At the r2SCAN+rVV10 level, the reaction Hf(NMe2)4 → Hf(NMe2)3* + NMe2* (Hf(NMe2)4 = tetrakis(dimethylamido)hafnium) at a full inhibitor layer of (dimethylamino)dimethyl(octyl)silane (bound by SiMe2(nOct)(NMe2) → SiC11H26N* + CH3*; 1.3 per nm²) on clean W(110) surface (surface cell area 1.48 nm²) (remark: an unconfirmed saddle; the inhibitors move aside, over an unknown barrier) shows a Bader charge of the reacting W atom at the transition state of 0.35 e, a Bader charge of the reacting Hf atom at the transition state of 2.35 e and a Bader charge of the reacting N atom at the transition state of -1.18 e.